Calculated properties

Task: estimate the rVV10 result for YPdAl5 in P4/mmm, #123.
Answer: average DOS within approximately ±0.2 eV of the Fermi level 0.319 states/eV per atom, Voigt–Reuss–Hill shear modulus 57.93 GPa, Hill Young's modulus E_H 142.3 GPa, c11 183.7 GPa, c12 17.80 GPa and c13 51.33 GPa

Task: estimate the BEEF-vdW result for VRhAuZn in I-4m2, #119.
Answer: average DOS within approximately ±0.2 eV of the Fermi level 0.956 states/eV per atom, mean carrier speed at the Fermi energy 2.154 10⁵ m/s, spin polarization near the Fermi level 60.59 % and largest local spin magnetic moment μ_spin 1.304 Bohr magnetons

Task: estimate the TM result for SrCuMnGe2 in I-4m2, #119 (uniaxial strain ∥ [001]: +3%) (remark: doubtful: the cell isn't fully relaxed).
Answer: average DOS within approximately ±0.2 eV of the Fermi level 0.456 states/eV per atom, spin polarization near the Fermi level -0.56 %, largest local spin magnetic moment μ_spin 3.465 Bohr magnetons, E_strained − E_unstrained 3.549 meV/atom and uniaxial stress (+ tensile, − compressive) 2.739 GPa

Task: estimate the TPSS result for KTiTe2 in R3m, #160.
Answer: average DOS within approximately ±0.2 eV of the Fermi level 0.613 states/eV per atom, mean carrier speed at the Fermi energy 1.056 10⁵ m/s, spin polarization near the Fermi level 98.70 % and largest local spin magnetic moment μ_spin 0.880 Bohr magnetons

Task: estimate the PBEsol+SOC result for LaNiSnGe2 in I4mm, #107.
Answer: average DOS within approximately ±0.2 eV of the Fermi level 0.274 states/eV per atom

Q: What does SCAN+rVV10 give for half-Heusler MgPtSn?
A: The average DOS within approximately ±0.2 eV of the Fermi level is 0.406 states/eV per atom and the mean carrier speed at the Fermi energy is 10.03 10⁵ m/s.

Task: estimate the r2SCAN result for Pt5NiSnSi2 in I-4m2, #119.
Answer: average DOS within approximately ±0.2 eV of the Fermi level 0.299 states/eV per atom

Q: What does AM05 give for Nb3Au2 in I4/mmm, #139 (ε_biax = +1% in the (001) plane)?
A: The average DOS within approximately ±0.2 eV of the Fermi level is 0.680 states/eV per atom.

Q: What does PBEsol give for Pb2MgSn2S5 in R-3m, #166?
A: The average DOS within approximately ±0.2 eV of the Fermi level is 0.027 states/eV per atom.

Q: What does PBEsol give for ZrNiGe in P4/nmm, #129?
A: The average DOS within approximately ±0.2 eV of the Fermi level is 0.517 states/eV per atom.

Q: What does r2SCAN give for CoAgCu3 in R3m, #160?
A: The average DOS within approximately ±0.2 eV of the Fermi level is 0.423 states/eV per atom, the spin polarization near the Fermi level is -33.94 % and the largest local spin magnetic moment μ_spin is 1.958 Bohr magnetons.

Task: estimate the SCAN+rVV10 result for Mg4ZnGa in P4/mmm, #123 (uniaxial strain ∥ [100]: +3%).
Answer: average DOS within approximately ±0.2 eV of the Fermi level 0.355 states/eV per atom

Task: estimate the PBEsol result for CrRuFe2 in P4/mmm, #123 (remark: doubtful).
Answer: average DOS within approximately ±0.2 eV of the Fermi level 1.141 states/eV per atom, mean carrier speed at the Fermi energy 3.434 10⁵ m/s, spin polarization near the Fermi level -32.90 %, largest local spin magnetic moment μ_spin 1.300 Bohr magnetons, E_MCA (positive: easy axis, negative: easy plane) -0.019 meV/atom and magnetocrystalline anisotropy energy density (positive for an easy axis) -0.274 MJ/m³

Q: What does PBEsol give for MnFe3PtNi in Pmm2, #25 (under 2.5 GPa pressure) (remark: doubtful)?
A: The average DOS within approximately ±0.2 eV of the Fermi level is 0.935 states/eV per atom, the spin polarization near the Fermi level is -12.88 % and the largest local spin magnetic moment μ_spin is 2.600 Bohr magnetons.

Q: What does PBEsol give for Sc6GaAl in P-6m2?
A: The average DOS within approximately ±0.2 eV of the Fermi level is 1.569 states/eV per atom.

Task: estimate the GW (G0W0 from PBEsol) result for Heusler TiCo2Al in Fm-3m.
Answer: average DOS within approximately ±0.2 eV of the Fermi level 0.393 states/eV per atom and spin polarization near the Fermi level 99.05 %

Q: What does PBEsol give for Fe4Co2PdNi in P4mm, #99 (under 2 GPa pressure)?
A: The average DOS within approximately ±0.2 eV of the Fermi level is 0.945 states/eV per atom, the spin polarization near the Fermi level is -67.96 % and the largest local spin magnetic moment μ_spin is 2.809 Bohr magnetons.

Q: What does HSE06 give for RhSi2 in Fm-3m (on the lattice of RhGe2)?
A: The average DOS within approximately ±0.2 eV of the Fermi level is 0.290 states/eV per atom and the mean carrier speed at the Fermi energy is 9.807 10⁵ m/s.

Q: What does r2SCAN give for Zr2Al3 in Fdd2 (-3% biaxial strain in the (001) plane)?
A: The average DOS within approximately ±0.2 eV of the Fermi level is 0.495 states/eV per atom, the E_strained − E_unstrained is 27.34 meV/atom and the mean biaxial stress (tension positive) is -8.207 GPa.

Task: estimate the r2SCAN result for CeIr3B in Pm-3m, #221 (ε_biax = -0.8% in the (001) plane).
Answer: average DOS within approximately ±0.2 eV of the Fermi level 1.102 states/eV per atom, spin polarization near the Fermi level 74.32 % and largest local spin magnetic moment μ_spin 0.397 Bohr magnetons

Task: estimate the PBEsol result for Fe6PtNi in Fm-3m, #225 (ε_biax = +1.5% in the (110) plane) (remark: doubtful).
Answer: average DOS within approximately ±0.2 eV of the Fermi level 1.100 states/eV per atom and spin polarization near the Fermi level -55.66 %

Q: What does PBEsol give for anti-rutile dititanium nitride?
A: The average DOS within approximately ±0.2 eV of the Fermi level is 0.483 states/eV per atom, the Voigt–Reuss–Hill shear modulus is 128.2 GPa, the Hill Young's modulus E_H is 321.9 GPa, the c11 is 324.6 GPa, the c12 is 206.2 GPa and the c13 is 113.8 GPa.

Task: estimate the r2SCAN-L result for NbAlF3 in Pm-3m, #221 (lattice fixed to that of NbInF3).
Answer: average DOS within approximately ±0.2 eV of the Fermi level 1.420 states/eV per atom

Task: estimate the rVV10 result for PdNb2S6 in C2/m, #12 (under 1 GPa pressure).
Answer: average DOS within approximately ±0.2 eV of the Fermi level 0.173 states/eV per atom